{"formula": "bare a-InGaZnO4", "case": "surface Ga atom (bonded to 3 O, and to C of the adsorbate; 1.2 Å below the adsorbate-free surface's top heavy atom) beside intact adsorbed CF2, coverage = 0.86/nm2", "xc": "HSE06 ΔSCF on r2SCAN+rVV10 geometries", "remark": "its lab check passed, but had no case like this; one small patch, and a learned potential made the glass; its calibration, in a metal, may not carry over; at best metastable, as a reacted form is lower; a bond of the surface opens", "Ga 2p3/2 binding energy (referenced to the vacuum level of the adsorbate-free surface, calibrated to one measured line) [eV]": 1123.46}